monoclinic Ge₃N₈Si₃ (space group No. 5), +1.2% uniaxial strain parallel to [001] / LDA / strain energy Es: 0.949 meV/atom / uniaxial stress (tension positive): 2.464 GPa
rhombohedral Al₂As₃Ga₂Sb (space group No. 160), (112̄0) biaxial strain, ε = +4.5% / PET-OMat-S (machine-learned potential) / strain energy Es: 37.48 meV/atom / half-trace of the in-plane stress tensor (compression negative): 4.958 GPa
Ba2TiSnO6 (space group P4/mmm), +1% biaxial strain in the (001) plane / PBEsol / strain energy Es: 2.420 meV/atom / half-trace of the in-plane stress tensor (compression negative): 3.078 GPa
monoclinic Al₆Co₂CuNi₃ (space group No. 8), -3% uniaxial strain parallel to [001] / EAM (force field) / strain energy Es: 3.068 meV/atom / uniaxial stress (tension positive): -2.690 GPa